Simulation summary

hybrid DFT (HSE06) run on sapphire (aluminium oxide), pair made of the O vacancy and the O vacancy, in its lowest form at each charge (remark: the supercell may bias an open shell's anisotropy; not checked against measurements) finished: gradient of formation energy against tensile biaxial strain, (001) plane, charge +1, p-type limit (EF at VBM) = 95 meV/%, minimum ∂E_form/∂ε over orientations, uniaxial tension along [100] with lateral relaxation, charge state +1, Fermi level at Ev = 22 meV/%, maximum strain derivative of the defect formation energy over orientations, uniaxial tension along [100], charge state +1, Fermi level at the VBM = 53 meV/%
DFT (r2SCAN) run on alpha-quartz silicon dioxide in P3₂21, pair made of the O vacancy and a B dopant on a Si site, in its lowest form at each charge (remark: the supercell may bias an open shell's anisotropy; not checked against measurements) finished: strain derivative of the formation energy in charge state 0 under tensile biaxial strain in the (001) plane = 39 meV/%, dE_f/dε for uniaxial stress ∥ [100] (ε > 0 in tension, q = 0, min. over orientations) = 8 meV/%, maximum ∂E_form/∂ε over orientations, uniaxial tension along [100] with lateral relaxation, charge state 0 = 31 meV/%
hybrid DFT (HSE06) run on β-trisilicon tetranitride in P6₃/m, Sc dopant on a Si site, in its lowest form at each charge (remark: the supercell may bias an open shell's anisotropy; not checked against measurements) finished: strain derivative of the formation energy in charge state 0 under tensile biaxial strain in the (001) plane = -318 meV/%, dE_f/dε for uniaxial stress ∥ [100] (ε > 0 in tension, q = 0, min. over orientations) = -154 meV/%, maximum ∂E_form/∂ε over orientations, uniaxial tension along [100] with lateral relaxation, charge state 0 = -46 meV/%
DFT (r2SCAN) run on β-gallia in C2/m, pair made of the O vacancy and a Li dopant on a Ga site, in its lowest form at each charge (remark: the supercell may bias an open shell's anisotropy; not checked against measurements) finished: gradient of formation energy against tensile biaxial strain, (001) plane, charge +2, p-type limit (EF at VBM) = -136 meV/%, strain sensitivity of the charged-state formation energy at the VBM, q = +2, uniaxial tensile stress along [100], signed per unit tensile strain = -33 meV/%
DD-r²SCAN run on anatase TiO2 in I41/amd, Mn on Ti's site, in its lowest form at each charge (remark: the supercell may bias an open shell's anisotropy; not checked against measurements) finished: strain derivative of the formation energy in charge state 0 under tensile biaxial strain in the (001) plane = 15 meV/%, formation energy change per unit tensile strain under [100] uniaxial stress, defect charge 0 = 6 meV/%
hybrid DFT (HSE06) run on monoclinic InGaZnO₄ (indium gallium zinc oxide) in P2/m, pair made of a N dopant on an O site and a Li dopant on a Zn site, with its cations ordered, in its lowest form at each charge (remark: the supercell may bias an open shell's anisotropy; not checked against measurements) finished: gradient of formation energy against tensile biaxial strain, (001) plane, charge -1, p-type limit (EF at VBM) = -53 meV/%, strain sensitivity of the charged-state formation energy at the VBM, q = -1, uniaxial tensile stress along [100], signed per unit tensile strain = -8 meV/%
hybrid DFT (HSE06) run on monoclinic HfO2 in P21/c, Rh on Hf's site, in its lowest form at each charge (remark: the spin is unsure; the supercell may bias an open shell's anisotropy; not checked against measurements) finished: gradient of formation energy against tensile biaxial strain, (001) plane, charge +1, p-type limit (EF at VBM) = 160 meV/%, strain sensitivity of the charged-state formation energy at the VBM, q = +1, uniaxial tensile stress along [100], signed per unit tensile strain = 40 meV/%
DD-r²SCAN run on MgO (magnesia), Nb dopant on a Mg site, in its lowest form at each charge (remark: the supercell may bias an open shell's anisotropy; not checked against measurements) finished: minimum dE_f/dε over defect orientations for biaxial tensile strain in the (001) plane, q = +2, EF at the VBM = -151 meV/%, largest (most positive) strain derivative of the formation energy among defect orientations, (001) biaxial tension, charge state +2, Fermi level at the valence band maximum = -117 meV/%, minimum ∂E_form/∂ε over orientations, uniaxial tension along [110] with lateral relaxation, charge state +2, Fermi level at Ev = -71 meV/%, maximum strain derivative of the defect formation energy over orientations, uniaxial tension along [110], charge state +2, Fermi level at the VBM = -55 meV/%
DD-r²SCAN run on monoclinic zirconium oxide in P2₁/c, Fe dopant on a Zr site, in its lowest form at each charge (remark: the supercell may bias an open shell's anisotropy; not checked against measurements) finished: gradient of formation energy against tensile biaxial strain, (001) plane, charge -1, p-type limit (EF at VBM) = 55 meV/%, strain sensitivity of the charged-state formation energy at the VBM, q = -1, uniaxial tensile stress along [100], signed per unit tensile strain = -27 meV/%
DD-r²SCAN run on monoclinic ordered Hf₀.₅Zr₀.₅O₂ in Pc, pair made of a N dopant on an O site and an Al dopant on a Zr site, an ordered alloy, in its lowest form at each charge (remark: the supercell may bias an open shell's anisotropy; not checked against measurements) finished: gradient of formation energy against tensile biaxial strain, (001) plane, charge +3, p-type limit (EF at VBM) = -62 meV/%, strain sensitivity of the charged-state formation energy at the VBM, q = +3, uniaxial tensile stress along [100], signed per unit tensile strain = -59 meV/%
DD-r²SCAN run on Si2N2O in Cmc21, Co on Si's site, in its lowest form at each charge (remark: the supercell may bias an open shell's anisotropy; not checked against measurements) finished: gradient of formation energy against tensile biaxial strain, (001) plane, charge -1, p-type limit (EF at VBM) = -171 meV/%, strain sensitivity of the charged-state formation energy at the VBM, q = -1, uniaxial tensile stress along [100], signed per unit tensile strain = -101 meV/%